Calculated properties

TaNbMn₂Ni₄ (#129), superlattice with a 2 + 2 repeat by DFT (PBEsol) => D(E) averaged from about 0.4 eV below to about 0.4 eV above EF 0.809 states/eV per atom, degree of spin polarisation around EF -16.28 %, largest local spin magnetic moment μ_spin 2.039 μB
ordered YSn₀.₅Ge₀.₅ (#38), superlattice with a 3 + 3 repeat by DFT (PBEsol) => D(E) averaged from about 0.4 eV below to about 0.4 eV above EF 0.535 states/eV per atom
SrPdAu4 (P-6m2) by MS-B86bl => D(E) averaged from about 0.4 eV below to about 0.4 eV above EF 0.272 states/eV per atom
PdAuSn₈ (#21), superlattice with a 1 + 1 repeat by DFT (PBEsol) => D(E) averaged from about 0.4 eV below to about 0.4 eV above EF 0.398 states/eV per atom
Sc₂BiSb (#156), superlattice with a 2 + 2 repeat by DFT (PBEsol) => D(E) averaged from about 0.4 eV below to about 0.4 eV above EF 0.280 states/eV per atom
Zr₈Co₂IrPt (#89), superlattice with a 1 + 1 repeat by LAK => D(E) averaged from about 0.4 eV below to about 0.4 eV above EF 1.108 states/eV per atom
CoGe (#62) by hybrid DFT (HSE06) => D(E) averaged from about 0.4 eV below to about 0.4 eV above EF 0.480 states/eV per atom
ordered Hf₀.₅Ti₀.₅Ag (#99), superlattice with a 1 + 1 repeat by DFT-LDA (remark: doubtful: the average over energy may be far from the value at the Fermi level itself, and can even change the other way) => D(E) averaged from about 0.4 eV below to about 0.4 eV above EF 0.565 states/eV per atom
Mg₄RhNiAuAg (#166), superlattice with a 2 + 2 repeat by DFT (PBEsol) => D(E) averaged from about 0.4 eV below to about 0.4 eV above EF 0.433 states/eV per atom
Pd₂Pt₂NiCu₃ (#123), superlattice with a 2 + 2 repeat by DFT-LDA => D(E) averaged from about 0.4 eV below to about 0.4 eV above EF 1.017 states/eV per atom, degree of spin polarisation around EF -16.36 %, largest local spin magnetic moment μ_spin 0.719 μB, MAE per atom (> 0 for easy axis) -0.042 meV/atom, magnetocrystalline anisotropy energy density (positive for an easy axis) -0.525 MJ/m³, orbital magnetic moment μL of the most magnetic species 0.038 μB
Pt₂Ag (#164) by rMS-RPBEl => D(E) averaged from about 0.4 eV below to about 0.4 eV above EF 0.975 states/eV per atom
NbC (#187) by mBEEF => D(E) averaged from about 0.4 eV below to about 0.4 eV above EF 0.724 states/eV per atom